DFT results

Q: What does DD-RSH-CAM give for substitutional selenium on the oxygen site (SeO) in WO3 (space group P21/c, no. 14) (on the 4e site with 2 W neighbours at a mean 1.97 Å) (remark: this charge state isn't settled)?
A: The d_NN(Se–W) at q = 0 is 2.28 Å and the off-centre displacement of the Se atom at charge 0 is 0.89 Å.